{"compound": "4H-silicon carbide", "system": "Mg substituting for Si, k configuration on the Si sublattice, M(q = 0) = 2 μ_B, M(q = -1) = 1 μ_B", "method": "DD-r2SCAN", "acceptor level (0/1-) above Ev [eV]": 0.83, "acceptor level (0/1-) below Ec [eV]": 2.67}
{"compound": "tellurium-I", "system": "substitutional I atom", "method": "r2SCAN+rVV10 with HSE06 band edges + a hydrogenic model with r2SCAN's band mass", "remark": "an unsure finite-size correction; spin-orbit coupling matters here, and is left out; this method missed its lab check", "donor level (1+/0) above Ev [eV]": 0.61, "donor level (1+/0) below Ec [eV]": 0.00}
{"compound": "Mg on In's site in free-standing monolayer InSe", "method": "r2SCAN+rVV10 with spin–orbit coupling", "remark": "such values missed their lab check", "donor level (1+/0) above Ev [eV]": 0.27, "donor level (1+/0) below Ec [eV]": 1.78, "ε(+1/0) vs. vacuum [eV]": -5.97, "acceptor level (0/1-) above Ev [eV]": 0.89, "acceptor level (0/1-) below Ec [eV]": 1.16, "ε(0/-1) vs. vacuum [eV]": -5.35}
{"compound": "diamond (carbon)", "system": "substitutional Cu atom, total spin moment of 2 μB in the -1 charge state and 1 μB in the -2 charge state", "method": "DD-r2SCAN", "double acceptor level (1-/2-) above Ev [eV]": 4.16, "double acceptor level (1-/2-) below Ec [eV]": 1.42}
{"compound": "As2Se3", "space_group": "C2/m", "system": "Ga on As's site, on the 4i site with 6 Se neighbours at a mean 2.68 Å", "method": "r2SCAN+rVV10 with HSE06 band edges", "remark": "a charge may not be stable; a lower state may be missing; this method missed its lab check", "transition level (0/2-) above Ev [eV]": 0.95, "transition level (0/2-) below Ec [eV]": 0.11}
{"compound": "baddeleyite-type hafnia", "system": "interstitial Mo, total spin moment of 1 μB in the +1 charge state and 0 μB in the 0 charge state", "method": "DD-r2SCAN", "remark": "the spin is unsure", "donor level (1+/0) above Ev [eV]": 5.00, "donor level (1+/0) below Ec [eV]": 1.58}
{"compound": "Ga substitutional at the S site of freestanding single-layer 2H-WS2", "method": "rev-vdW-DF2", "remark": "such values missed their lab check", "double acceptor level (1-/2-) above Ev [eV]": 2.63, "double acceptor level (1-/2-) below Ec [eV]": -0.77, "ε(-1/-2) vs. vacuum [eV]": -3.30}
{"compound": "Sn_i in CDO (SiCOH), CH3/Si = 2/3", "system": "averaged over cells with only the lowest-energy site of each counted", "method": "r2SCAN+rVV10 on r2SCAN geometries", "remark": "not checked against measurements; the glass is a bond-switching model", "double donor level (2+/1+) above Ev [eV]": 1.92, "donor level (1+/0) above Ev [eV]": 2.84}
{"compound": "wurtzite gallium nitride", "system": "Rh substituting for Ga, ground-state configuration in each charge state", "method": "DD-r2SCAN", "remark": "not checked against measurements", "acceptor level (0/1-) above Ev [eV]": 2.20, "pressure coefficient of the (0/-1) transition level relative to the valence band maximum [meV/GPa]": 15, "pressure coefficient of the depth of the (0/-1) charge transition level below the conduction band edge [meV/GPa]": 23}
{"compound": "HfSiO4", "space_group": "I41/amd", "system": "In on Si's site", "method": "G0W0 from r2SCAN + r2SCAN relaxation energies", "remark": "a charge may not be stable; an unsure finite-size correction; the carriers may be the host's own; the host's gap may be too narrow; the carriers probably lie mostly on the host's atoms; not converged with the cell's size; not checked against measurements", "triple donor level (3+/2+) above Ev [eV]": 0.60}
{"compound": "β-silicon nitride", "system": "Mg substituting for Si", "method": "HSE06", "remark": "not converged with the cell's size; the host's gap may be too narrow", "acceptor level (0/1-) above Ev [eV]": 0.52, "acceptor level (0/1-) below Ec [eV]": 5.24}
{"compound": "c-silicon", "system": "interstitial Cd, N↑ − N↓ equivalent to 1 μB at q = +1 and 0 μB at q = 0, higher-lying local minimum at q = +1", "method": "HSE06", "remark": "one charge is never the lowest (negative U)", "donor level (1+/0) above Ev [eV]": 0.04, "donor level (1+/0) below Ec [eV]": 1.10}